DFT results

formula, symmetry, functional, electron density of states mass [m_e], effective density of conduction states at 300 K [per cm³], distance to the next conduction band [eV], hole mass [m_e], hole density of states mass [m_e], effective density of valence states at 300 K [per cm³]
Tl3PbCd2F9, P-3m1, r²SCAN, 3.1, 1.4e+20, 0.00, 1.6, 2.3, 9e+19
Ag4ScF7, C2/m, r²SCAN, 0.59, 1.1e+19, 1.93, 6.8, 11, 9e+20
K2(HCO3)F·H2O, P2_1/m, r²SCAN, 0.61, 1.2e+19, 1.05, 15, 24, 2.9e+21
Rb2Sn2BiAs, P3m1, r2SCAN+rVV10, 0.45, 7.6e+18, 0.91, 0.42, 1.4, 4.1e+19